Simulation summary

Within LAK on r²SCAN geometries, an In atom (bonded to 5 O at 2.01 to 2.51 Å) in low-density amorphous InGaZnO<sub>4</sub> (5.24 g/cm³) (defect-free, quenched sample 6) (remark: such values missed their lab check, which had only other elements; a learned potential made the glass) is found to have a quadrupole coupling C_Q of ¹¹⁵In of 282 MHz.